{"compound": "rhombohedral CoSn(BO3)2", "space_group": "R-3", "system": "double counting: following, kelvin: 600", "method": "PBEsol+DMFT at 600 K", "proportion of states on the magnetic ions at the poorer edge of the DMFT band gap, defined as 0 if the gap is absent or set by a broad band [%]": 5, "average long-lived magnetic moment of the Co atoms from DMFT [μ_B]": 2.9}
{"compound": "orthorhombic Pb(OH)4", "space_group": "Fdd2", "system": "compare: mixture", "method": "LDA against the same mixture", "LDA energy relative to the mixture of competing phases [meV/atom]": 34}
{"compound": "orthorhombic Rb3Pt4In3", "space_group": "Cmmm", "method": "DFT (r2SCAN)", "K0 [GPa]": 52}
{"compound": "CaBe2N2", "space_group": "I4/mcm", "method": "the RPA on the volume (on PBEsol's orbitals)", "volume in the random-phase approximation [Å3/atom]": 10.70}
{"compound": "MnFe2O2F4", "space_group": "Pnnm", "method": "hybrid DFT (HSE06)", "remark": "from a coarse k-mesh", "HSE06 mean altermagnetic band splitting [eV]": 0.001}
{"compound": "hexagonal Na6MgSeS3", "space_group": "P63mc", "method": "DFT (r2SCAN)", "crystal density [g/cm3]": 2.24, "formation energy with respect to competing phases [meV/atom]": 8, "E_coh [eV atom⁻¹]": 3.12}
{"compound": "orthorhombic ZrNiSb", "space_group": "Pnma", "method": "DFT (r2SCAN)", "mean atomic volume [Å3/atom]": 17.8}
{"compound": "orthorhombic Na2AuP", "space_group": "Cmcm", "method": "DFT (r2SCAN)", "calculated direct gap Eg^dir [eV]": 0.56}
{"compound": "tetragonal NiSi5P4", "space_group": "I-4", "method": "r2SCAN+rVV10", "formation energy per atom [eV atom⁻¹]": -0.23}
{"compound": "orthorhombic NaBeBN2", "space_group": "Pbcm", "method": "DFT (r2SCAN)", "net magnetic moment μ [μB/atom]": 0.00}
{"compound": "orthorhombic Na2CaZn3As4", "space_group": "Imm2", "method": "PBEsol, quasi-harmonic to first order", "average linear thermal expansion coefficient at 300 K (PBEsol) [10⁻⁶/K]": 22.7, "average Grüneisen parameter at 300 K (PBEsol)": 1.53, "thermal pressure coefficient αK_T at 300 K (PBEsol) [MPa/K]": 3.02}
{"compound": "Eu(OH)2Br", "space_group": "P21/m", "method": "DFT-PBEsol", "PBEsol energy gap between non-f states at the valency found in the Hubbard-I limit [eV]": 3.9}
{"compound": "trigonal Ba2MgH6", "space_group": "P-3m1", "method": "hybrid DFT (HSE06)", "formation energy per atom [eV atom⁻¹]": -0.52}
{"compound": "rhombohedral LiAgPdI6", "space_group": "R-3", "method": "r2SCAN+rVV10", "net magnetic moment μ [μB/atom]": 0.00}
{"compound": "B2 rhodium aluminide", "method": "DFT (r2SCAN)", "K0 [GPa]": 216}
{"compound": "cubic Fe3InN", "space_group": "Pm-3m", "method": "DFT (r2SCAN)", "formation energy per atom [eV atom⁻¹]": 0.01}
{"compound": "monoclinic Mn2FeO3", "space_group": "C2/c", "system": "start: HSE06", "method": "spin-polarised G0W0 from HSE06", "onset of empty d states above EC in HSE06-based G0W0 [eV]": 1.62}
{"compound": "triclinic MnFe2SiO6", "space_group": "P-1", "method": "DFT-PBE", "maximum local magnetic moment [μ_B]": 3.61, "saturation magnetisation μ_0M_s [T]": 0.00, "E(lowest non-FM order) − E(FM) [meV per magnetic atom]": -231}
{"compound": "orthorhombic Ti5W3B4N4", "space_group": "Pmm2", "method": "DFT (r2SCAN)", "crystal density [g/cm3]": 9.27, "E_coh [eV atom⁻¹]": 6.95, "density of states at the Fermi level [per eV per atom]": 0.36}
{"compound": "CrTiN2", "space_group": "Imm2", "method": "DFT-PBE", "K0 [GPa]": 303}
{"compound": "rhombohedral K2WTcO6", "space_group": "R-3m", "method": "DFT (r2SCAN)", "mean atomic volume [Å3/atom]": 12.2}
{"compound": "tetragonal Li3FeN2 (lithium iron nitride)", "space_group": "I-42d", "method": "r2SCAN+rVV10", "net magnetic moment μ [μB/atom]": 0.00}
{"compound": "hexagonal Na3Li2Ni3N3", "space_group": "P-62m", "method": "DFT (r2SCAN)", "formation energy per atom [eV atom⁻¹]": -0.28}
{"compound": "rhombohedral DyLuS3", "space_group": "R32", "method": "the free ion's multiplets", "effective magnetic moment of the free f ion at 300 K [μ_B]": 10.6}